{"formula": "RbLiGa2S4", "sg": "I-4", "case": "+3% biaxial strain in the (100) plane", "xc": "HSE06", "remark": "doubtful: two programs disagree under PBEsol", "shortest distance from Ga to its first shell of neighbours [Å]": 2.285}
{"formula": "Ga4Ca2Sr", "sg": "Immm", "case": "+1.2% biaxial strain in the (001) plane", "xc": "r2SCAN", "remark": "doubtful: the k-mesh, or the interpolation on it, may be too coarse", "shortest distance from Ga to its first shell of neighbours [Å]": 2.517}